Task: estimate the r2SCAN+rVV10 result for RbHgSbSe3 in P21/c, #14.
Answer: bulk-to-shear modulus ratio 1.65, vl 2.44 km/s, transverse sound velocity 1.41 km/s, mean acoustic wave velocity 1.57 km/s, ΘD 149 K and minimal lattice thermal conductivity (k_min) 0.30 W/(m·K)